Simulation summary

At the HSE06 level, ordered CsAcSe1.5S0.5 (Pm, no. 6) (remark: doubtful: it includes the strain energy of another functional's geometry) shows an energy of mixing from CsAcS2 and CsAcSe2 in the R-3m structure of 3.278 meV/atom.